Compound  Space group  Case  Method  Remark  Work function [eV]  experimental value
tetragonal Ga4Ru5Mn  P4/mmm, no. 123  (110) facet, 8.4 Å film  DFT (PBEsol)  -  4.82  -
monoclinic GaIr2Ti8  C2/m, no. 12  (110) facet, 8.2 Å film  DFT-LDA  -  3.68  -
monoclinic MnGeSe4  P2/m, no. 10  sheet, 1 layer  r2SCAN+rVV10  doubtful  5.72  -
monoclinic ruthenium(IV) oxide  C2/m, no. 12  (001) facet, 10.8 Å film  DFT (r2SCAN)  -  5.58  RuO2 (tetragonal, P42/mnm): work function 5.2 eV
InBiS2  -  (100) film, about 12 Å thick (on the ordered crystal's own axes), with O for the outermost S  HISS+SOC  -  4.19  -
double perovskite MoYBa2O6  -  (110) facet, 11.8 Å film  hybrid DFT (HSE06)  -  2.85  -
cubic CrMo  Fd-3m, no. 227  (311) facet, 7.2 Å film  DFT (PBEsol)  -  4.09  -
tetragonal Co4LaCaGe4  P4/mmm, no. 123  (101) facet, 11.1 Å film  DFT (r2SCAN)  -  4.40  -
L10 CuAu  -  (101) facet, 11.1 Å film  DFT (r2SCAN)  -  4.96  -
Ca3Ni4In4  I-43m  (001) surface, 11.5 Å film  DFT-LDA  -  4.29  -
Sn2SrGe2  -  (11-20) film, about 10 Å thick (on the ordered crystal's own axes)  DFT (PBEsol)  -  3.83  -
orthorhombic MoNbTaP3  Amm2, no. 38  (010) facet, 9.8 Å film  TASK  doubtful: the cells may differ in a second way, such as a distortion that only some of them made, so their differences needn't come from the stated change  3.83  -